Computed values

- WMoN2 (Pmm2), -3% biaxial strain in the (100) plane: GGA-PBE strain energy Es 44.66 meV atom⁻¹, average in-plane stress (tensile positive) -24.15 GPa
- ScGaO3 (R32, #155), +1% biaxial strain in the (0001) plane: CHGNet 0.3.0 (machine-learned potential) strain energy Es 2.298 meV atom⁻¹, average in-plane stress (tensile positive) 3.337 GPa
- LiH (Fm-3m), +1.6% uniaxial strain along [111]: PET-OMAD-S (machine-learned potential) strain energy Es 0.607 meV atom⁻¹, uniaxial stress (tension positive) 1.675 GPa
- SnGe7 (Pmm2), -0.8% biaxial strain in the (001) plane: GGA-PBE strain energy Es 1.517 meV atom⁻¹, average in-plane stress (tensile positive) -1.113 GPa
- ScInSi2O7 (C2, #5), +2% uniaxial strain along [010]: GGA-PBE strain energy Es 2.014 meV atom⁻¹, uniaxial stress (tension positive) 2.767 GPa
- dicalcium ruthenate (Cmce, #64), -2% biaxial strain in the (001) plane: PET-OMat-S (machine-learned potential) strain energy Es 6.494 meV atom⁻¹, average in-plane stress (tensile positive) -4.180 GPa
- Cd3Se2Te (P3m1, #156), +0.75% uniaxial strain along [0001]: bond-order (force field) strain energy Es 0.307 meV atom⁻¹, uniaxial stress (tension positive) 0.448 GPa
- K2PbSiTe4 (C2/m, #12), +1.5% biaxial strain in the (001) plane, other dimensions held: MACE-MPA-0 (machine-learned potential) strain energy Es 2.526 meV atom⁻¹, average in-plane stress (tensile positive) 0.751 GPa